Simulation summary

When Au substituting for Zn (4-fold site) in La2ScZn3Ga4 [C222] (1 in 9) is calculated with HSE06, the D(E) averaged from about 0.4 eV below to about 0.4 eV above EF is 0.318 states/eV per atom.
When a (11-20) film of YPd2Sb (about 11 Å thick (on the ordered crystal's own axes), with Au for the outermost Pd) is calculated with r2SCAN, the D(E) averaged from about 0.2 eV below to about 0.2 eV above EF is 0.501 states/eV per atom.
When Sr2InGa3O8 [R-3m] is calculated with r2SCAN+D3(BJ)-ATM, the orientationally averaged electronic relative permittivity εr,∞ is 3.825 and the orientationally averaged refractive index in the long-wavelength limit is 1.956.
When a Ni_Sn center in chalcopyrite ZnSnP₂ (site fraction 1/10) is calculated with r2SCAN, the unit-cell parameter a is 5.603 angstrom, the c-axis length is 11.25 angstrom, the average distance from the dopant site to its 4 nearest neighbors is 2.242 angstrom and the relative change in volume per atom is -2.300 %.
We ran r2SCAN on a Re_Co center in PdCoO₂ delafossite (site fraction 1/7) (remark: doubtful) and found that its highest spin moment of any atom is 1.564 μB.
We ran PBEsol on the (001) face of zirconium titanium nitride ZrTiN₂ [I4₁/amd, No. 141] (6.6 Å slab) and found that its specific surface energy is 1.51 J m-2.
We ran r2SCAN+SOC on the (100) face of rubidium platinum telluride Rb₂PtTe₂ [Immm, No. 71] (10.0 Å slab) (remark: doubtful) and found that its electron work function is 3.28 eV.
When a Vac_Pd⁰ center in Ba-Ir-Pd-Ga compound BaIr₂PdGa₄ [R3̄m, No. 166] (supercell of 32 atoms) is calculated with r2SCAN, the mean outward displacement of first-shell atoms from the defect site is -0.058 angstrom and the largest atomic shift in the host crystal is 0.225 angstrom.
We ran r2SCAN on a Cu_Fe⁰ center in Cu₂FeSiSe₄ [Fmm2, No. 42] (32-atom supercell, elemental reference states) and found that its formation energy is 0.15 eV.
We ran r2SCAN on the (010) face of Ni₃Te₂Se₄ [C2/m, No. 12] (5.5 Å slab) and found that its mean nearest-neighbour distance is 2.341 angstrom, its geometric slab thickness excluding atomic radii is 3.800 angstrom and its smallest interatomic separation is 2.253 angstrom.
We ran optB86b-vdW on the (110) surface of OsSi2 [Cmce] (9.5 Å film) (remark: doubtful: it includes the strain energy of another functional's geometry) and found that its specific surface energy is 1.81 J m-2.
When a Cl_Se center (site 2 of 2) in sodium palladium selenide Na₂PdSe₂ [Cmc2₁, No. 36] (12.5% Cl doping) is calculated with LDA (remark: doubtful), the net spin magnetic moment per cell is 0.301 μB and the highest spin moment of any atom is 0.073 μB.